Calculated properties

tetragonal CoCuIn in I4mm, at a pressure of 4 GPa by HISS => computed band gap 0.0 eV
orthorhombic magnesium ferrite (MgFe2O4) in Imma by DFT (r2SCAN) => transverse speed of sound in a polycrystal 4.245 km/s, elastic Debye temperature 647.5 K
LaAlTiO5 in C2/c by DFT (r2SCAN) => computed smallest direct gap 3.985 eV
Na2PtO3 in C2/m by DFT (r2SCAN) => computed band gap 1.8 eV